First-principles data

We ran HSE03 on HfZrS₂Se₂ (C2/m, no. 12) and found that its calculated E_g (direct) is 1.312 eV and its harmonic mean of the directional hole effective masses is 0.672 mₑ.